compound; case; functional; remark; result
SiO2(101) surface (α-cristobalite) bearing 4.9 OH/nm² as single silanols; "reaction O-Hf(NEtMe)3* + NH2 → O-Hf(NEtMe)2(NMeCHMe)* + NH3 (hydrogen abstraction by a radical; following O-H* + Hf(NEtMe)4 → O-Hf(NEtMe)3* + HNEtMe; the grafted Hf is bonded to one O and one OH of the surface), 1.63 nm² slab cell"; r2SCAN+rVV10; not checked against measurements; "adsorption energy before reaction (negative if bound) -0.12 eV; reaction energy (from the separated reactants to the separated products) -0.89 eV; reaction energy (from the separated reactants to the adsorbed products, before desorption) -1.04 eV; desorption energy of the gaseous product 0.14 eV"
Si(100)-(2×1) surface with every surface dimer terminated by one Cl per atom; etch step (*Si)2(*SiCl)SiCl + Cl(g) → (*Si)2SiCl2 + *SiCl• (Cl• breaking the Si-Si dimer bond), lateral cell area of 1.18 nm²; RPBE//r2SCAN+rVV10; "not checked against measurements; without the halogen atom's spin-orbit coupling"; "adsorption energy before reaction (negative if bound) -0.12 eV; reaction energy (from the separated reactants to the product) -0.74 eV"